Simulation summary

1. fluorinated bixbyite Y2O3(111), with 3.1 bridging F per nm², recoil ejection of O from the surface, kick along the outward normal to the O atom, which has 3 O-Y bonds to the surface and lies 0.55 Å below the highest atom, 1.94 nm² cell at 0 K, one trajectory after a recoil of 10.79 eV: r2SCAN molecular dynamics kinetic energy of O along the surface normal at t = 48.38 fs 1.89 eV, kinetic energy of O along the surface normal at t = 59.63 fs 1.58 eV, kinetic energy of O along the surface normal at t = 71.72 fs 1.38 eV
2. bixbyite In2O3(111) fluorinated with 3.4 bridging F per nm², recoil ejection of O from the surface, 8.18 eV primary knock-on atom O, 1.83 Å deeper than the outermost atom, 4 O–In bonds to the slab, directed along the normal toward vacuum, 1.78 nm² cell, 0 K, one simulation: r2SCAN molecular dynamics kinetic energy of O along the surface normal at t = 5.48 fs 7.72 eV, kinetic energy of O along the surface normal at t = 11.25 fs 6.49 eV, kinetic energy of O along the surface normal at t = 16.58 fs 4.89 eV, kinetic energy of O along the surface normal at t = 24.33 fs 2.74 eV, kinetic energy of O along the surface normal at t = 34.35 fs 1.70 eV, kinetic energy of O along the surface normal at t = 46.35 fs 1.10 eV
3. clean amorphous Al2O3 surface, recoil ejection of O from the surface, 12.44 eV primary knock-on atom O, 0.71 Å deeper than the outermost atom, 3 O–Al bonds to the slab, directed along the normal toward vacuum, 1.11 nm² cell, 0 K, one simulation: r2SCAN molecular dynamics (remark: a learned potential made the glass) kinetic energy of O along the surface normal at t = 4.48 fs 11.06 eV, kinetic energy of O along the surface normal at t = 9.44 fs 8.01 eV, kinetic energy of O along the surface normal at t = 14.34 fs 5.38 eV, kinetic energy of O along the surface normal at t = 21.62 fs 3.24 eV, kinetic energy of O along the surface normal at t = 30.29 fs 2.46 eV, kinetic energy of O along the surface normal at t = 40.03 fs 1.88 eV